DFT results

PtGaS in P21 by GGA-PBEsol → compression modulus 133 GPa
BaCaMg in I4mm, Zn substituting for Mg, 1 in 9 by GGA-PBEsol → substitution energy -0.1 eV
Rb2In2As2O (0 1 0) surface in C2/m, 8.6 Å film by HSE → surface formation energy 0.5 J m⁻²
Cr4Al, (110) film, about 9 Å thick ({310} on the underlying cubic axes), with Mn for the outermost Cr by r²SCAN (remark: doubtful) → N(E) within ~0.2 eV of EF 0.551 states/eV per atom, near-EF spin polarization 5.16 %, max. atomic spin moment ms 3.676 Bohr magnetons
Y3Au7Ga4 in P-1, Si_Ga center (5-fold site), 1 in 8 by r²SCAN → unit-cell parameter a 4.339 Å, lattice constant b 8.338 Å, lattice constant c 8.486 Å, mean distance between the dopant and its 5 nearest neighbours 2.517 Å, ΔV/V (per-atom volumes) -0.537 %
BeZnCuGaS4 in I-4 by r²SCAN → ΔHf -0.9 eV atom⁻¹
K2CdGeSe4 (0 0 1) surface in I-42m, 6.8 Å film by HSE → ⟨dNN⟩ 2.600 Å, slab thickness between the outermost nuclei 7.539 Å, closest atom–atom distance 2.277 Å
Zn3Al2S5Se in R3, neutral Al-on-Zn antisite, 33-atom cell by r²SCAN → computed widest DOS gap near the Fermi level EF 2.753 eV, computed energy separation between the highest filled and lowest empty states 0.000 eV
LaYSeS in R3m, In substituting for Y, 1 in 7 by r²SCAN → N(E) within ~0.4 eV of EF 0.436 states/eV per atom
LiH2N in C2/c, freestanding sheet, 2 layers by HSE06+D3 → computed E_gap 4.1 eV
CaZn2GaSi, film, in (100) orientation,, about 8 Å thick (on the ordered crystal's own axes) by OFR2 (remark: doubtful) → N(E) within ~0.2 eV of EF 0.302 states/eV per atom
potassium manganese trichloride (KMnCl3) in P4/mbm by BLYP (remark: not the ground state; doubtful) → mh* (harmonic average over directions) 0.819 m_e
zinc metagermanate (ZnGeO3) in Pnma, Fe_Zn center, 1 in 8 by GGA-PBEsol → M_tot per cell 4.074 Bohr magnetons, max. atomic spin moment ms 3.466 Bohr magnetons
SrLaPSe in R3m, neutral La_Sr center, 28-atom cell by HSE → computed widest DOS gap near the Fermi level EF 1.420 eV, computed energy separation between the highest filled and lowest empty states 0.000 eV
Hf2Ti2C3N in R-3m by GGA-PBEsol → ΔHf -1.2 eV atom⁻¹
Mg2PtGaO6 in R3, neutral Ga_Pt center, 40-atom cell, from the pure elements by r2SCAN+D3(BJ) → ΔEf -1.9 eV
Sr3Zr2RuO9 in P4/mmm by HSE → N(E) within ~0.4 eV of EF 0.105 states/eV per atom, near-EF spin polarization -91.26 %, max. atomic spin moment ms 1.301 Bohr magnetons
L12 Fe3Pt in Pm-3m, (311) surface, 6.6 Å film by HSE → N(E) within ~0.2 eV of EF 0.287 states/eV per atom, near-EF spin polarization -20.47 %, max. atomic spin moment ms 3.404 Bohr magnetons
BaRhCu2 (11-20) surface in R3m, 6.4 Å film by r2SCAN+SOC (remark: doubtful: it includes the strain energy of another functional's geometry) → surface formation energy 1.0 J m⁻²
SrCaNI in R-3m, (11-20) surface, 7.7 Å film by HSE → computed smallest direct gap 1.968 eV
Cs4AgI3 in Cmmm by LDA → computed widest DOS gap near the Fermi level EF 2.110 eV, computed energy separation between the highest filled and lowest empty states 2.110 eV
CdSn4Te5 (1 1 0) surface in I4, 13.9 Å film by GGA-PBEsol → N(E) within ~0.2 eV of EF 0.111 states/eV per atom
Pt3Ni5 in Cmmm, neutral V_Pt center (next to 10 Ni and 2 Pt), 32-atom cell, Pt-rich by GGA-PBEsol → ΔEf 2.0 eV
KSrBrI2 in Cmcm, neutral K-on-Sr antisite, 30-atom cell by GGA-PBEsol → M_tot per cell 1 Bohr magnetons, max. atomic spin moment ms 0.168 Bohr magnetons